Simulation summary

According to r²SCAN, a Cu<sub>2</sub>InGaTe<sub>4</sub>(100) slab (I-4) has a surface energy of 0.57 J/m2.